Calculated properties

| Formula | Space group | Method | Bulk modulus [GPa] |
|---|---|---|---|
| YAl3S6 | P4/ncc | r²SCAN | 37 |
| KNH2 | P21/m | r²SCAN | 19 |
| tetragonal Au7Cd | I4/mmm, No. 139 | r²SCAN | 143 |
| orthorhombic Mn2GeO6 | Cmmm, No. 65 | r²SCAN | 255 |
| rhombohedral Lu8Zr7N6 | R3m, No. 160 | r²SCAN | 114 |
| cubic gadolinium ruthenate | Fd-3m, No. 227 | r²SCAN | 206 |
| monoclinic NiTi(PO4)2 | C2/m, No. 12 | r²SCAN | 103 |
| rhombohedral AuRhS2 | R-3m, No. 166 | r2SCAN+rVV10 | 121 |